HSE run on Sr₆YGa(BO₃)₆ (R3̄) finished: computed minimum direct band gap = 6.60 eV
r²SCANh run on Ag₄Ga₃Cr(SO₄)₈ (C2/m) finished: cell volume per atom = 12.3 A^3/atom